FeICl₅ (C2/c) by r2SCAN+U+rVV10 => site moments (Fe) 3.85 μB, site moments (I) -0.31 μB
FrTaF₆ (R-3) by r²SCAN => nearest neighbours (Ta–F) 1.91 Å, nearest neighbours (Fr–F) 3.19 Å